{"formula": "Mg2Cd3SSe4", "sg": "R3m", "case": "-1.5% biaxial strain in the (0001) plane", "xc": "r²SCAN0", "calculated band gap E_g [eV]": 2.94}